DFT results

amorphous mixed oxide of indium, gallium and zinc in the atomic proportions 2:1:1, In atom (bonded to 5 O at 2.11 to 2.27 Å), undefected host, quenched structure no. 5
functional: HSE06 on r2SCAN geometries
remark: such values missed their lab check, which had only other elements; a learned potential made the glass
quadrupole coupling C_Q of ¹¹⁵In: 246 MHz

electron-induced dipolar dissociation of gaseous MoF2Cl2 into F⁻ and MoFCl2⁺
functional: CCSD(T)//ωB97X-D3(BJ)
remark: not checked against measurements
thermochemical threshold energy at 0 K: 10.31 eV